Calculated properties

r²SCANh predicts that Tl2CaMn2Te4 (C2/m) has a computed band gap of 2.06 eV.

DFT-HSE06 predicts that tetragonal Ni2Mo3W3 (P4mm) has a computed band gap of 0.00 eV.